Computed values

Compound & Space group & Case & Method & Result \\
\hline
Cu3Au-type HfRh$_{3}$ & - & pressure: 5 GPa & DFT (LDA) & density of states within about 0.2 eV of the Fermi level 0.836 states/eV per atom; mean Fermi velocity 4.511 10⁵ m/s \\
D022 NbGa$_{3}$ & - & pressure: 15 GPa & DFT (PBE) & density of states within about 0.2 eV of the Fermi level 0.146 states/eV per atom \\
MoB2 & P63/mmc & +1.5% biaxial strain in the (11-20) plane & AM05 & density of states within about 0.2 eV of the Fermi level 0.205 states/eV per atom \\
ZrNbGe$_{4}$ & F222 & - & r²SCAN+rVV10 & density of states within about 0.2 eV of the Fermi level 0.304 states/eV per atom \\
CuPt & P4/mmm & +0.75% shear, axes [100] and [001] & DFT (r2SCAN) & density of states within about 0.2 eV of the Fermi level 0.826 states/eV per atom; energy relative to the unstrained cell 0.213 meV/atom; shear stress 0.692 GPa \\
AgCuIn$_{4}$ & I422 & - & DFT (LDA) & density of states within about 0.2 eV of the Fermi level 0.375 states/eV per atom \\
PbSi$_{3}$Ge$_{4}$ & P3m1 & - & SCAN & density of states within about 0.2 eV of the Fermi level 0.112 states/eV per atom \\
PtNiSi2 & P4mm & - & DFT (LDA) & density of states within about 0.2 eV of the Fermi level 0.248 states/eV per atom; mean Fermi velocity 5.793 10⁵ m/s \\